crystal; space group; case; functional; energy to give off solid AlBr3 [eV per formula unit of AlBr₃]; weight fraction released as AlBr3 in the first step [%]; energy to give off solid ZrBr4 [eV per formula unit of ZrBr₄]; weight fraction released as ZrBr4 in the first step [%]
rhombohedral potassium aluminum zirconium bromide K3AlZrBr10; R3m, #160; species: AlBr3 ZrBr4; r2SCAN; 0.58; 25.8; 0.58; 39.7